| Compound | Symmetry | Case | Functional | Remark | Result |
|---|---|---|---|---|---|
| gallium phosphide | - | Mn-on-Ga substitution, total magnetic moment 4 μB for q = 0 and 5 μB for q = -1 | HSE06 + one-dimensional multiphonon theory | from an extrapolated curve; other routes probably dominate; such values missed their lab check badly, and real capture can be far faster | hole-capture cross section of the -1 charge state at 300 K, direct multiphonon process 2.7e-14 cm²; hole-capture cross section of the -1 charge state at 150 K, direct multiphonon process 2e-14 cm²; hole-capture cross section of the -1 charge state at 450 K, direct multiphonon process 3.7e-14 cm²; direct multiphonon rate coefficient for hole capture at T = 300 K into the defect with initial charge q = -1 3.9e-07 cm³/s; apparent activation energy Eσ for hole capture at charge -1, from the cross-section near 300 K 0.02 eV |
| zinc-blende Si₀.₅Ge₀.₅ | - | H interstitial defect paired with an O interstitial defect, chemically ordered alloy, total spin moment of 1 μ_B in the 0 charge state and 0 μ_B in the -1 charge state | DD-r2SCAN + one-dimensional multiphonon theory with HSE06 coupling | one charge is never the lowest (negative U); such values missed their lab check badly, and real capture can be far faster | direct MPE electron capture cross section at 300 K (initial charge 0) 7.8e-15 cm² |
| germanium | - | B–vacancy pair, total magnetic moment 1 μB for q = 0 and 0 μB for q = -1 | HISS + one-dimensional multiphonon theory with HSE06 coupling | the spin is unsure; a lower electronic state was found; the pair isn't bound at some charges; from an extrapolated curve; near or past the s-wave limit, so it only shows fast capture; such values missed their lab check badly, and real capture can be far faster | hole-capture cross section of the -1 charge state at 300 K, direct multiphonon process 7.3e-14 cm² |
| magnesium oxide | - | Au-on-Mg substitution, total magnetic moment 1 μB for q = +2 and 2 μB for q = +1 | HSE06 + one-dimensional multiphonon theory | the spin is unsure; other routes probably dominate; such values missed their lab check badly, and real capture can be far faster | hole-capture cross section of the +1 charge state at 300 K, direct multiphonon process 5e-22 cm²; hole-capture cross section of the +1 charge state at 150 K, direct multiphonon process 7.2e-23 cm²; hole-capture cross section of the +1 charge state at 450 K, direct multiphonon process 1.1e-21 cm²; direct multiphonon rate coefficient for hole capture at T = 300 K into the defect with initial charge q = +1 3.9e-15 cm³/s; apparent activation energy Eσ for hole capture at charge +1, from the cross-section near 300 K 0.06 eV |
| IGZO | P2/m, No. 10 | In vacancy defect, cation-ordered structure, In site coordinated by 6 O, average distance 2.19 Å, total magnetic moment 1 μB for q = 0 and 2 μB for q = -1, metastable configuration for q = 0 | DD-r2SCAN + one-dimensional multiphonon theory with HSE06 coupling | may be a broken-symmetry spin state; one charge is never the lowest (negative U); the carrier's state changes on the way, so the curve is extrapolated; from an extrapolated curve; such values missed their lab check badly, and real capture can be far faster | direct MPE electron capture cross section at 300 K (initial charge 0) 7.1e-20 cm² |
| rutile tin dioxide | - | Al-on-Sn substitution, total magnetic moment 1 μB for q = 0 and 0 μB for q = -1 | DD-r2SCAN + one-dimensional multiphonon theory with HSE06 coupling | the carrier changes its orbital on the way; other routes probably dominate; such values missed their lab check badly, and real capture can be far faster | direct MPE electron capture cross section at 300 K (initial charge 0) 1.9e-22 cm² |
| diamond cubic Si | Fd-3m | In on Si's site next to interstitial O, net spin 0 μB at charge +1 and 1 μB at charge 0 | HSE06 + one-dimensional multiphonon theory | such values missed their lab check badly, and real capture can be far faster | hole-capture cross section of the 0 charge state at 300 K, direct multiphonon process 9.3e-15 cm²; hole-capture cross section of the 0 charge state at 150 K, direct multiphonon process 7.8e-15 cm²; hole-capture cross section of the 0 charge state at 450 K, direct multiphonon process 8.4e-15 cm²; direct multiphonon rate coefficient for hole capture at T = 300 K into the defect with initial charge q = 0 1.4e-07 cm³/s; apparent activation energy Eσ for hole capture at charge 0, from the cross-section near 300 K 0.00 eV |
| monoclinic HfO2 | P21/c | In on Hf's site next to interstitial H, net spin 0 μB at charge 0 and 1 μB at charge -1 | DD-r2SCAN + one-dimensional multiphonon theory with HSE06 coupling | one charge is never the lowest (negative U); from an extrapolated curve; such values missed their lab check badly, and real capture can be far faster | direct MPE electron capture cross section at 300 K (initial charge 0) 5.7e-15 cm² |
| alpha-quartz SiO2 | P3221 | F on O's site next to Hf on Si's site, net spin 1 μB at charge 0 and 0 μB at charge -1, in a metastable form at charge -1 | r2SCAN + one-dimensional multiphonon theory with HSE06 coupling | it has rearranged away from the named sites; one charge is never the lowest (negative U); one vibration describes it poorly; other routes probably dominate; such values missed their lab check badly, and real capture can be far faster | hole-capture cross section of the -1 charge state at 300 K, direct multiphonon process 1.1e-20 cm² |
| wurtzite GaN | P63mc | Be on Ga's site next to a vacancy of N, net spin 0 μB at charge +2 and 1 μB at charge +1 | DD-r2SCAN + one-dimensional multiphonon theory with HSE06 coupling | one charge is never the lowest (negative U); such values missed their lab check badly, and real capture can be far faster | hole-capture cross section of the +1 charge state at 300 K, direct multiphonon process 2.1e-18 cm² |
| rutile TiO2 | P42/mnm | Cu on Ti's site, net spin 2 μB at charge -1 and 1 μB at charge -2 | r2SCAN + one-dimensional multiphonon theory with HSE06 coupling | depends on the cell's size; from an extrapolated curve; such values missed their lab check badly, and real capture can be far faster | direct MPE electron capture cross section at 300 K (initial charge -1) 2.3e-19 cm² |
| gallium arsenide | - | Os-on-Ga substitution, total magnetic moment 0 μB for q = +1 and 1 μB for q = 0 | HSE06 + one-dimensional multiphonon theory | from an extrapolated curve; other routes probably dominate; such values missed their lab check badly, and real capture can be far faster | direct MPE electron capture cross section at 300 K (initial charge +1) 3e-19 cm²; direct MPE electron capture cross section at 150 K (initial charge +1) 2.6e-21 cm²; direct MPE electron capture cross section at 450 K (initial charge +1) 3.5e-18 cm²; electron trapping coefficient at 300 K via direct multiphonon emission, trap charge state +1 prior to capture 1.4e-11 cm³/s; thermal activation energy of σn near 300 K, electron capture at q = +1 0.17 eV |
| 4H-SiC | P63mc | Sc on Si's site next to interstitial C, on the quasi-cubic site of Si, net spin 0 μB at charge -1 and 1 μB at charge -2 | DD-r2SCAN + one-dimensional multiphonon theory with HSE06 coupling | such values missed their lab check badly, and real capture can be far faster | direct MPE electron capture cross section at 300 K (initial charge -1) 2.1e-16 cm² |
| monoclinic gallium oxide | - | S-on-O substitution paired with a H interstitial defect, O site in a shell of 3 Ga, mean radius 1.91 Å, charge states +2 and +1 with net moments of 1 μB and 0 μB respectively | HISS + one-dimensional multiphonon theory with HSE06 coupling | one charge is never the lowest (negative U); the pair isn't bound at some charges; the host also self-traps holes; the repulsion is overstated; such values missed their lab check badly, and real capture can be far faster | hole-capture cross section of the +1 charge state at 300 K, direct multiphonon process 8.4e-20 cm² |
| zinc-blende ZnS | F-43m, No. 216 | Pb-on-Zn substitution, total magnetic moment 1 μB for q = +1 and 0 μB for q = 0 | HSE06 + one-dimensional multiphonon theory | other routes probably dominate; depends on where the coupling is taken; such values missed their lab check badly, and real capture can be far faster | hole-capture cross section of the 0 charge state at 300 K, direct multiphonon process 8.8e-23 cm²; hole-capture cross section of the 0 charge state at 150 K, direct multiphonon process 6.4e-24 cm²; hole-capture cross section of the 0 charge state at 450 K, direct multiphonon process 7.2e-22 cm²; direct multiphonon rate coefficient for hole capture at T = 300 K into the defect with initial charge q = 0 1e-15 cm³/s; apparent activation energy Eσ for hole capture at charge 0, from the cross-section near 300 K 0.13 eV |
| tetragonal SrTiO3 | I4/mcm | Al on Ti's site, net spin 2 μB at charge +1 and 1 μB at charge 0 | HSE06 + one-dimensional multiphonon theory | one charge is never the lowest (negative U); depends on the cell's size; may include a distortion of the host itself; from an extrapolated curve; other routes probably dominate; such values missed their lab check badly, and real capture can be far faster | direct MPE electron capture cross section at 300 K (initial charge +1) 1.2e-22 cm²; direct MPE electron capture cross section at 150 K (initial charge +1) 1.4e-23 cm²; direct MPE electron capture cross section at 450 K (initial charge +1) 1.1e-21 cm²; electron trapping coefficient at 300 K via direct multiphonon emission, trap charge state +1 prior to capture 1.4e-15 cm³/s; thermal activation energy of σn near 300 K, electron capture at q = +1 0.12 eV |
| bixbyite indium oxide | Ia-3, No. 206 | Mn-on-In substitution, indium site having 6 oxygen neighbours, mean distance 2.18 Å, excess of spin-up over spin-down worth 3 μB at charge +1 and 4 μB at charge 0, charge 0 relaxed to a metastable form | r2SCAN + one-dimensional multiphonon theory with HSE06 coupling | one charge would lose its carrier to a band; other routes probably dominate; depends on where the coupling is taken; such values missed their lab check badly, and real capture can be far faster | direct MPE electron capture cross section at 300 K (initial charge +1) 2.1e-21 cm² |
| monoclinic zirconia | P2₁/c, No. 14 | Au-on-Zr substitution, spin magnetic moments of 1 and 0 μB in charge states -2 and -3, respectively, metastable in charge state -2 | DD-r2SCAN + one-dimensional multiphonon theory with HSE06 coupling | it has rearranged away from the named sites; one vibration describes it poorly; the host also self-traps holes; other routes probably dominate; depends on where the coupling is taken; such values missed their lab check badly, and real capture can be far faster | hole-capture cross section of the -3 charge state at 300 K, direct multiphonon process 1.9e-20 cm² |
| rutile GeO2 | P42/mnm | Ga on Ge's site, net spin 1 μB at charge 0 and 0 μB at charge -1 | DD-r2SCAN + one-dimensional multiphonon theory with HSE06 coupling | the carrier changes its orbital on the way; from an extrapolated curve; near or past the s-wave limit, so it only shows fast capture; such values missed their lab check badly, and real capture can be far faster | hole-capture cross section of the -1 charge state at 300 K, direct multiphonon process 9.3e-13 cm² |
| α-tin monoxide | - | O vacancy defect, total magnetic moment 0 μB for q = +2 and 1 μB for q = +1 | HISS + one-dimensional multiphonon theory with HSE06 coupling | one charge is never the lowest (negative U); such values missed their lab check badly, and real capture can be far faster | hole-capture cross section of the +1 charge state at 300 K, direct multiphonon process 2.5e-16 cm² |
| aluminum arsenide | - | Al vacancy defect, total magnetic moment 2 μB for q = -1 and 1 μB for q = -2 | HSE06 + one-dimensional multiphonon theory | the spin is unsure; the carrier changes its orbital on the way; from an extrapolated curve; other routes probably dominate; such values missed their lab check badly, and real capture can be far faster | hole-capture cross section of the -2 charge state at 300 K, direct multiphonon process 1.6e-22 cm²; hole-capture cross section of the -2 charge state at 450 K, direct multiphonon process 1.3e-20 cm²; direct multiphonon rate coefficient for hole capture at T = 300 K into the defect with initial charge q = -2 1.9e-15 cm³/s; apparent activation energy Eσ for hole capture at charge -2, from the cross-section near 300 K 0.27 eV |